Computed values

Zn4SeS3 (P-43m, cubic), C interstitial, alloy with an ordered atomic arrangement / G0W0@r²SCAN + r²SCAN relaxation energies (remark: a lower state may be missing; the host's gap may be too narrow; not converged with the cell's size; not checked against measurements) / double donor level (2+/1+) above Ev: 0.69 eV
interstitial Co in amorphous SnO2, midgap Fermi level / r²SCAN (remark: not checked against measurements; a learned potential made the glass) / energetically favored charge state: 2 e